Calculated properties

At the binary-encounter-Bethe (BEB) theory on Hartree-Fock orbitals with an ωB97M-V threshold level, gaseous InCl2(OSiMe3) (name: dichloro(trimethylsiloxo)indium) (remark: not checked against measurements) shows a k_iz (Maxwellian, T_e = 2 eV) of 3.5e-16 m³/s, a k_iz (Maxwellian, T_e = 3 eV) of 3.4e-15 m³/s, a k_iz (Maxwellian, T_e = 5 eV) of 2.5e-14 m³/s and a k_iz (Maxwellian, T_e = 10 eV) of 1.4e-13 m³/s.
According to binary-encounter-Bethe (BEB) theory on Hartree-Fock orbitals with an ωB97M-V threshold, gaseous GeMeF3 (name: trifluoro(methyl)germane) (remark: not checked against measurements) has a k_iz (Maxwellian, T_e = 2 eV) of 2.1e-17 m³/s, a k_iz (Maxwellian, T_e = 3 eV) of 3.4e-16 m³/s, a k_iz (Maxwellian, T_e = 5 eV) of 4e-15 m³/s and a k_iz (Maxwellian, T_e = 10 eV) of 3.3e-14 m³/s.
At the binary-encounter-Bethe (BEB) theory on Hartree-Fock orbitals with an ωB97M-V threshold level, gaseous LaF (name: lanthanum monofluoride) (remark: not checked against measurements; its ionization threshold is unsure; Hartree-Fock's electronic state may differ from DFT's; spin-contaminated) shows a k_iz (Maxwellian, T_e = 2 eV) of 5e-15 m³/s, a k_iz (Maxwellian, T_e = 3 eV) of 1.6e-14 m³/s, a k_iz (Maxwellian, T_e = 5 eV) of 4.6e-14 m³/s and a k_iz (Maxwellian, T_e = 10 eV) of 1.2e-13 m³/s.
According to binary-encounter-Bethe (BEB) theory on Hartree-Fock orbitals with an ωB97M-V threshold, gaseous IrCl2(NH2) (name: amidodichloroiridium) (remark: not checked against measurements; Hartree-Fock's electronic state may differ from DFT's) has a k_iz (Maxwellian, T_e = 2 eV) of 4e-16 m³/s, a k_iz (Maxwellian, T_e = 3 eV) of 3.1e-15 m³/s, a k_iz (Maxwellian, T_e = 5 eV) of 1.9e-14 m³/s and a k_iz (Maxwellian, T_e = 10 eV) of 9.9e-14 m³/s.